{"formula": "Sc3MoN4", "sg": "P2/c", "xc": "HSE", "free path beyond which half of the heat is carried at 300 K by the Boltzmann equation in HSE06 [nm]": 25.0, "share of the heat-carrying phonons' scattering that is by four-phonon collisions at 300 K by the Boltzmann equation in HSE06 [%]": 11.2}
{"formula": "CdIn4Sb4S", "sg": "R3m", "xc": "HSE", "free path beyond which half of the heat is carried at 300 K by the Boltzmann equation in HSE06 [nm]": 104.1, "share of the heat-carrying phonons' scattering that is by four-phonon collisions at 300 K by the Boltzmann equation in HSE06 [%]": 22.6, "rise in the lattice thermal conductivity in HSE06 at 300 K with one isotope of each element [%]": 0.28}
{"formula": "Y6Pt2C", "sg": "P2_1/c", "xc": "HSE", "free path beyond which half of the heat is carried at 300 K by the Boltzmann equation in HSE06 [nm]": 23.8, "share of the heat-carrying phonons' scattering that is by four-phonon collisions at 300 K by the Boltzmann equation in HSE06 [%]": 16.9}
{"formula": "K2Fe4O7", "sg": "P-31m", "xc": "HSE", "free path beyond which half of the heat is carried at 300 K by the Boltzmann equation in HSE06 [nm]": 25.0, "share of the heat-carrying phonons' scattering that is by four-phonon collisions at 300 K by the Boltzmann equation in HSE06 [%]": 10.9}
{"formula": "MnZr2Se4", "sg": "C2/m", "xc": "HSE", "free path beyond which half of the heat is carried at 300 K by the Boltzmann equation in HSE06 [nm]": 15.5, "share of the heat-carrying phonons' scattering that is by four-phonon collisions at 300 K by the Boltzmann equation in HSE06 [%]": 6.1}
{"formula": "Ba3MoN3", "sg": "P63/m", "xc": "HSE", "free path beyond which half of the heat is carried at 300 K by the Boltzmann equation in HSE06 [nm]": 42.0, "share of the heat-carrying phonons' scattering that is by four-phonon collisions at 300 K by the Boltzmann equation in HSE06 [%]": 11.4, "rise in the lattice thermal conductivity in HSE06 at 300 K with one isotope of each element [%]": 0.3}
{"formula": "Y2GaP", "sg": "Cmcm", "xc": "HSE", "free path beyond which half of the heat is carried at 300 K by the Boltzmann equation in HSE06 [nm]": 31.0, "share of the heat-carrying phonons' scattering that is by four-phonon collisions in HSE06 at 300 K [%]": 7.8}
{"formula": "gadolinium vanadate (GdVO4)", "sg": "I4_1/amd", "xc": "HSE", "free path beyond which half of the heat is carried at 300 K by the Boltzmann equation in HSE06 [nm]": 35.9, "share of the heat-carrying phonons' scattering that is by four-phonon collisions at 300 K by the Boltzmann equation in HSE06 [%]": 6.2}
{"formula": "CsNiCrF6", "sg": "Imma", "xc": "HSE", "free path beyond which half of the heat is carried at 300 K by the Boltzmann equation in HSE06 [nm]": 2.0, "share of the heat-carrying phonons' scattering that is by four-phonon collisions at 300 K by the Boltzmann equation in HSE06 [%]": 21.1}
{"formula": "Sr2Ru3O8", "sg": "C2/m", "xc": "HSE", "free path beyond which half of the heat is carried at 300 K by the Boltzmann equation in HSE06 [nm]": 38.8, "share of the heat-carrying phonons' scattering that is by four-phonon collisions at 300 K by the Boltzmann equation in HSE06 [%]": 3.1, "rise in the lattice thermal conductivity in HSE06 at 300 K with one isotope of each element [%]": 0.82}
{"formula": "Gd2WO6", "sg": "P212121", "xc": "HSE", "free path beyond which half of the heat is carried at 300 K by the Boltzmann equation in HSE06 [nm]": 45.4, "share of the heat-carrying phonons' scattering that is by four-phonon collisions at 300 K by the Boltzmann equation in HSE06 [%]": 3.8}
{"formula": "Ti2V4O9", "sg": "P-3c1", "xc": "HSE", "free path beyond which half of the heat is carried at 300 K by the Boltzmann equation in HSE06 [nm]": 55.6, "share of the heat-carrying phonons' scattering that is by four-phonon collisions at 300 K by the Boltzmann equation in HSE06 [%]": 2.7}
{"formula": "CoTi2O5", "sg": "Cmcm", "xc": "HSE", "free path beyond which half of the heat is carried at 300 K by the Boltzmann equation in HSE06 [nm]": 57.8, "share of the heat-carrying phonons' scattering that is by four-phonon collisions at 300 K by the Boltzmann equation in HSE06 [%]": 8.7}
{"formula": "olivine-type Mn2SiS4", "sg": "Pnma", "xc": "HSE", "free path beyond which half of the heat is carried at 300 K by the Boltzmann equation in HSE06 [nm]": 32.1, "share of the heat-carrying phonons' scattering that is by four-phonon collisions at 300 K by the Boltzmann equation in HSE06 [%]": 7.8, "share of the lattice thermal conductivity in HSE06 at 300 K that is left in grains of 50 nm [%]": 59.6}
{"formula": "MgHg4Te5", "sg": "I-4m2", "xc": "HSE", "free path beyond which half of the heat is carried at 300 K by the Boltzmann equation in HSE06 [nm]": 44.8, "share of the heat-carrying phonons' scattering that is by four-phonon collisions at 300 K by the Boltzmann equation in HSE06 [%]": 37.9}
{"formula": "double perovskite barium manganese tungstate", "sg": "Fm-3m", "xc": "HSE", "free path beyond which half of the heat is carried at 300 K by the Boltzmann equation in HSE06 [nm]": 7.7, "share of the heat-carrying phonons' scattering that is by four-phonon collisions at 300 K by the Boltzmann equation in HSE06 [%]": 15.4}